When Si_As in AsBiIr2Ti2 (Pm) (site 1a at 0.99 0 0.51) is calculated with HSE06, the (-/0) thermodynamic transition level above the valence band edge is 0.01 eV and the (-/0) thermodynamic transition level below the conduction band edge is 1.23 eV.

We ran DD-RSH-CAM on H_i in Li3NbO4 (I-43m) and found that its (0/+) thermodynamic transition level above the valence band edge is 5.63 eV, its (0/+) thermodynamic transition level below the conduction band edge is 1.74 eV, its (-/0) thermodynamic transition level above the valence band edge is 6.08 eV and its (-/0) thermodynamic transition level below the conduction band edge is 1.29 eV.

When La_Ba in Ba2CaO6W (I4/m) is calculated with r2SCAN with HSE06 band edges (remark: further charges may be stable), the (0/+) thermodynamic transition level above the valence band edge is 3.71 eV and the (0/+) thermodynamic transition level below the conduction band edge is 0.61 eV.

When S on P's site in ZnP4 (P41212) (site 8b at 0.01 0.9 0.13) is calculated with HSE06, the (-/+) thermodynamic transition level above the valence band edge is 1.15 eV and the (-/+) thermodynamic transition level below the conduction band edge is 0.40 eV.